Calculated properties

At the DFT-r2SCAN level, CrHf₂B₂ (space group P4/mbm, tetragonal) shows a Drude plasma frequency of 2.26 eV, a v_F,rms of 2.54 ×10⁵ m/s, an electrical resistivity times electron MFP of 26.3 ×10⁻¹⁶ Ω m², a lowest free-carrier plasma energy of 1.87 eV, a maximum plasma frequency of 2.43 eV and a product of bulk resistivity and mean free path (ρ_0λ) along the optimal axis of 21.8 ×10⁻¹⁶ Ω m².
According to DFT-r2SCAN, RuNi₈S₈ (space group Fm-3m, cubic) has a Drude plasma frequency of 2.52 eV, a v_F,rms of 2.14 ×10⁵ m/s, an electrical resistivity times electron MFP of 18.4 ×10⁻¹⁶ Ω m² and a current spin polarisation P of 0.0 %.
According to DFT-r2SCAN, Ni₃Al (trinickel aluminide) (space group Pmmn, orthorhombic) has a Drude plasma frequency of 2.99 eV, a v_F,rms of 2.02 ×10⁵ m/s, an electrical resistivity times electron MFP of 12.8 ×10⁻¹⁶ Ω m², a lowest free-carrier plasma energy of 2.60 eV, a maximum plasma frequency of 3.29 eV and a product of bulk resistivity and mean free path (ρ_0λ) along the optimal axis of 11.3 ×10⁻¹⁶ Ω m².
According to DFT-r2SCAN, Ni₃Se₈ (space group R-3, rhombohedral) has a Drude plasma frequency of 2.38 eV, a v_F,rms of 3.27 ×10⁵ m/s, an electrical resistivity times electron MFP of 31.4 ×10⁻¹⁶ Ω m², a lowest free-carrier plasma energy of 2.26 eV, a maximum plasma frequency of 2.43 eV and a product of bulk resistivity and mean free path (ρ_0λ) along the optimal axis of 30.3 ×10⁻¹⁶ Ω m².
According to DFT-r2SCAN, Mg2NiPd (space group P4/mmm) has a Drude plasma frequency of 5.99 eV, a v_F,rms of 8.56 ×10⁵ m/s, an electrical resistivity times electron MFP of 12.6 ×10⁻¹⁶ Ω m², a lowest free-carrier plasma energy of 5.34 eV, a maximum plasma frequency of 7.12 eV and a product of bulk resistivity and mean free path (ρ_0λ) along the optimal axis of 8.95 ×10⁻¹⁶ Ω m².
At the DFT-r2SCAN level, Ni15ZnSn4 (space group P4/mmm) shows a Drude plasma frequency of 2.41 eV, a v_F,rms of 2.06 ×10⁵ m/s, an electrical resistivity times electron MFP of 21.7 ×10⁻¹⁶ Ω m², a lowest free-carrier plasma energy of 1.91 eV, a maximum plasma frequency of 2.62 eV and a product of bulk resistivity and mean free path (ρ_0λ) along the optimal axis of 18.1 ×10⁻¹⁶ Ω m².
At the DFT-r2SCAN level, Ir₄GeSi₃ (space group Pm, monoclinic) shows a Drude plasma frequency of 4.36 eV, a v_F,rms of 4.80 ×10⁵ m/s, an electrical resistivity times electron MFP of 13.6 ×10⁻¹⁶ Ω m², a lowest free-carrier plasma energy of 2.34 eV, a maximum plasma frequency of 6.26 eV and a product of bulk resistivity and mean free path (ρ_0λ) along the optimal axis of 7.66 ×10⁻¹⁶ Ω m².
At the DFT-r2SCAN level, Al₄Mn₅Ti (space group P4/mmm, tetragonal) shows a Drude plasma frequency of 4.77 eV, a v_F,rms of 4.98 ×10⁵ m/s, an electrical resistivity times electron MFP of 12.3 ×10⁻¹⁶ Ω m², a lowest free-carrier plasma energy of 3.66 eV, a maximum plasma frequency of 5.24 eV and a product of bulk resistivity and mean free path (ρ_0λ) along the optimal axis of 9.84 ×10⁻¹⁶ Ω m².
According to DFT-r2SCAN, Ru₂WV (space group P4/mmm, tetragonal) has a Drude plasma frequency of 4.99 eV, a v_F,rms of 4.91 ×10⁵ m/s, an electrical resistivity times electron MFP of 11.3 ×10⁻¹⁶ Ω m², a lowest free-carrier plasma energy of 3.44 eV, a maximum plasma frequency of 5.60 eV and a product of bulk resistivity and mean free path (ρ_0λ) along the optimal axis of 9.30 ×10⁻¹⁶ Ω m².
At the DFT-r2SCAN level, Ta2WMo6 (space group C2/m) shows a Drude plasma frequency of 6.74 eV, a v_F,rms of 7.78 ×10⁵ m/s, an electrical resistivity times electron MFP of 8.82 ×10⁻¹⁶ Ω m², a lowest free-carrier plasma energy of 6.68 eV, a maximum plasma frequency of 6.84 eV and a product of bulk resistivity and mean free path (ρ_0λ) along the optimal axis of 8.66 ×10⁻¹⁶ Ω m².
According to DFT-r2SCAN, In₂Mg₃Ca (space group C2/m, monoclinic) has a Drude plasma frequency of 3.77 eV, a v_F,rms of 6.35 ×10⁵ m/s, an electrical resistivity times electron MFP of 23.4 ×10⁻¹⁶ Ω m², a lowest free-carrier plasma energy of 3.49 eV, a maximum plasma frequency of 4.00 eV and a product of bulk resistivity and mean free path (ρ_0λ) along the optimal axis of 21.4 ×10⁻¹⁶ Ω m².
According to DFT-r2SCAN, Au₁₁PtBa (space group C2/m, monoclinic) has a Drude plasma frequency of 4.55 eV, a v_F,rms of 7.53 ×10⁵ m/s, an electrical resistivity times electron MFP of 19.2 ×10⁻¹⁶ Ω m², a lowest free-carrier plasma energy of 3.54 eV, a maximum plasma frequency of 5.01 eV and a product of bulk resistivity and mean free path (ρ_0λ) along the optimal axis of 16.4 ×10⁻¹⁶ Ω m².
At the r2SCAN+rVV10 level, PuAg₃Cl₈ (space group C2/m, monoclinic) shows a Drude plasma frequency of 0.73 eV, a v_F,rms of 0.95 ×10⁵ m/s, an electrical resistivity times electron MFP of 95.8 ×10⁻¹⁶ Ω m², a lowest free-carrier plasma energy of 0.47 eV, a maximum plasma frequency of 0.90 eV and a product of bulk resistivity and mean free path (ρ_0λ) along the optimal axis of 63.8 ×10⁻¹⁶ Ω m².
At the DFT-r2SCAN level, NiPdAuSn (space group F-43m) shows a Drude plasma frequency of 7.13 eV, a v_F,rms of 8.37 ×10⁵ m/s and an electrical resistivity times electron MFP of 8.08 ×10⁻¹⁶ Ω m².
At the DFT-r2SCAN level, Y2Ti4Ga3N3 (space group C2/c) shows a Drude plasma frequency of 2.52 eV, a v_F,rms of 2.71 ×10⁵ m/s, an electrical resistivity times electron MFP of 22.3 ×10⁻¹⁶ Ω m², a lowest free-carrier plasma energy of 1.61 eV, a maximum plasma frequency of 3.07 eV and a product of bulk resistivity and mean free path (ρ_0λ) along the optimal axis of 15.9 ×10⁻¹⁶ Ω m².
According to DFT-r2SCAN, NiFeHf₄ (space group I422, tetragonal) has a Drude plasma frequency of 2.30 eV, a v_F,rms of 1.96 ×10⁵ m/s, an electrical resistivity times electron MFP of 20.1 ×10⁻¹⁶ Ω m², a lowest free-carrier plasma energy of 2.28 eV, a maximum plasma frequency of 2.32 eV and a product of bulk resistivity and mean free path (ρ_0λ) along the optimal axis of 20.0 ×10⁻¹⁶ Ω m².
At the DFT-r2SCAN level, Sr2Mg6Zn (space group C2/m) shows a Drude plasma frequency of 4.10 eV, a v_F,rms of 5.76 ×10⁵ m/s, an electrical resistivity times electron MFP of 18.0 ×10⁻¹⁶ Ω m², a lowest free-carrier plasma energy of 3.82 eV, a maximum plasma frequency of 4.31 eV and a product of bulk resistivity and mean free path (ρ_0λ) along the optimal axis of 16.5 ×10⁻¹⁶ Ω m².
According to DFT-r2SCAN, Ti3NiBi (space group P21/m) has a Drude plasma frequency of 1.57 eV, a v_F,rms of 1.73 ×10⁵ m/s, an electrical resistivity times electron MFP of 37.7 ×10⁻¹⁶ Ω m², a lowest free-carrier plasma energy of 1.11 eV, a maximum plasma frequency of 2.10 eV and a product of bulk resistivity and mean free path (ρ_0λ) along the optimal axis of 21.8 ×10⁻¹⁶ Ω m².
At the DFT-r2SCAN level, Ga₃CuCe (space group I4mm, tetragonal) shows a Drude plasma frequency of 3.75 eV, a v_F,rms of 5.01 ×10⁵ m/s, an electrical resistivity times electron MFP of 19.4 ×10⁻¹⁶ Ω m², a lowest free-carrier plasma energy of 3.19 eV, a maximum plasma frequency of 4.01 eV and a product of bulk resistivity and mean free path (ρ_0λ) along the optimal axis of 17.3 ×10⁻¹⁶ Ω m².
According to DFT-r2SCAN, Zn₃Au₃Cu₅ (space group Cm, monoclinic) has a Drude plasma frequency of 6.47 eV, a v_F,rms of 9.36 ×10⁵ m/s, an electrical resistivity times electron MFP of 11.5 ×10⁻¹⁶ Ω m², a lowest free-carrier plasma energy of 5.33 eV, a maximum plasma frequency of 7.37 eV and a product of bulk resistivity and mean free path (ρ_0λ) along the optimal axis of 8.88 ×10⁻¹⁶ Ω m².
At the r2SCAN+rVV10 level, ScNb4Te8 (space group P63/mmc) shows a Drude plasma frequency of 1.64 eV, a v_F,rms of 2.57 ×10⁵ m/s, an electrical resistivity times electron MFP of 50.8 ×10⁻¹⁶ Ω m², a lowest free-carrier plasma energy of 1.27 eV, a maximum plasma frequency of 1.79 eV and a product of bulk resistivity and mean free path (ρ_0λ) along the optimal axis of 41.4 ×10⁻¹⁶ Ω m².
According to DFT-r2SCAN, RhEu₂SbO₇ (space group Imma, orthorhombic) has a Drude plasma frequency of 0.76 eV, a v_F,rms of 0.65 ×10⁵ m/s, an electrical resistivity times electron MFP of 74.2 ×10⁻¹⁶ Ω m², a lowest free-carrier plasma energy of 0.42 eV, a maximum plasma frequency of 1.16 eV and a product of bulk resistivity and mean free path (ρ_0λ) along the optimal axis of 37.3 ×10⁻¹⁶ Ω m².
According to DFT-r2SCAN, MgIrPdZn (space group Pmmm) has a Drude plasma frequency of 5.69 eV, a v_F,rms of 8.33 ×10⁵ m/s, an electrical resistivity times electron MFP of 13.2 ×10⁻¹⁶ Ω m², a lowest free-carrier plasma energy of 4.83 eV, a maximum plasma frequency of 6.29 eV and a product of bulk resistivity and mean free path (ρ_0λ) along the optimal axis of 11.0 ×10⁻¹⁶ Ω m².
At the DFT-r2SCAN level, GaZn₄Ni₅ (space group P4/mmm, tetragonal) shows a Drude plasma frequency of 5.96 eV, a v_F,rms of 6.38 ×10⁵ m/s, an electrical resistivity times electron MFP of 10.1 ×10⁻¹⁶ Ω m², a lowest free-carrier plasma energy of 5.09 eV, a maximum plasma frequency of 7.40 eV and a product of bulk resistivity and mean free path (ρ_0λ) along the optimal axis of 7.55 ×10⁻¹⁶ Ω m².
At the DFT-r2SCAN level, CuCo₅Zr₆ (space group Immm, orthorhombic) shows a Drude plasma frequency of 4.16 eV, a v_F,rms of 4.55 ×10⁵ m/s, an electrical resistivity times electron MFP of 13.9 ×10⁻¹⁶ Ω m², a lowest free-carrier plasma energy of 4.07 eV, a maximum plasma frequency of 4.21 eV and a product of bulk resistivity and mean free path (ρ_0λ) along the optimal axis of 13.4 ×10⁻¹⁶ Ω m².
According to DFT-r2SCAN, In₉Zn₃Sr (space group C2/m, monoclinic) has a Drude plasma frequency of 5.63 eV, a v_F,rms of 8.81 ×10⁵ m/s, an electrical resistivity times electron MFP of 14.8 ×10⁻¹⁶ Ω m², a lowest free-carrier plasma energy of 5.38 eV, a maximum plasma frequency of 5.79 eV and a product of bulk resistivity and mean free path (ρ_0λ) along the optimal axis of 14.0 ×10⁻¹⁶ Ω m².
According to DFT-r2SCAN, Cu₅PdGe₂ (space group Pbam, orthorhombic) has a Drude plasma frequency of 6.61 eV, a v_F,rms of 7.98 ×10⁵ m/s, an electrical resistivity times electron MFP of 9.34 ×10⁻¹⁶ Ω m², a lowest free-carrier plasma energy of 6.27 eV, a maximum plasma frequency of 6.84 eV and a product of bulk resistivity and mean free path (ρ_0λ) along the optimal axis of 8.53 ×10⁻¹⁶ Ω m².
According to DFT-r2SCAN, Sc3Zr2N4 (space group C2/m) has a Drude plasma frequency of 2.88 eV, a v_F,rms of 3.86 ×10⁵ m/s, an electrical resistivity times electron MFP of 24.7 ×10⁻¹⁶ Ω m², a lowest free-carrier plasma energy of 2.78 eV, a maximum plasma frequency of 2.93 eV and a product of bulk resistivity and mean free path (ρ_0λ) along the optimal axis of 21.7 ×10⁻¹⁶ Ω m².
At the DFT-r2SCAN level, Rh₃Sr₄C₅ (space group C2/m, monoclinic) shows a Drude plasma frequency of 1.95 eV, a v_F,rms of 3.40 ×10⁵ m/s, an electrical resistivity times electron MFP of 47.4 ×10⁻¹⁶ Ω m², a lowest free-carrier plasma energy of 0.35 eV, a maximum plasma frequency of 3.07 eV and a product of bulk resistivity and mean free path (ρ_0λ) along the optimal axis of 19.8 ×10⁻¹⁶ Ω m².
According to DFT-r2SCAN, Pd₆Sr₂Ge (space group Fm-3m, cubic) has a Drude plasma frequency of 2.11 eV, a v_F,rms of 2.94 ×10⁵ m/s and an electrical resistivity times electron MFP of 42.8 ×10⁻¹⁶ Ω m².
At the r2SCAN+rVV10 level, W₂N₃ (ditungsten trinitride) (space group P6₃/mmc, hexagonal) shows a Drude plasma frequency of 3.83 eV, a v_F,rms of 4.09 ×10⁵ m/s, an electrical resistivity times electron MFP of 14.3 ×10⁻¹⁶ Ω m², a lowest free-carrier plasma energy of 2.20 eV, a maximum plasma frequency of 4.42 eV and a product of bulk resistivity and mean free path (ρ_0λ) along the optimal axis of 10.8 ×10⁻¹⁶ Ω m².
At the DFT-r2SCAN level, Sn₂Cu₂Sr (space group I4/mmm, tetragonal) shows a Drude plasma frequency of 5.69 eV, a v_F,rms of 9.41 ×10⁵ m/s, an electrical resistivity times electron MFP of 14.6 ×10⁻¹⁶ Ω m², a lowest free-carrier plasma energy of 5.26 eV, a maximum plasma frequency of 6.45 eV and a product of bulk resistivity and mean free path (ρ_0λ) along the optimal axis of 12.5 ×10⁻¹⁶ Ω m².